Simulation summary

Crystal, Space group, Case, Functional, Remark, Surface energy per unit area [J/m^2]
Cu-In-Sn compound CuInSn, "F-43m, #216", "(1 1 0) surface, 17.8 Å thick film", HISS, doubtful: it includes the strain energy of another functional's geometry, 0.63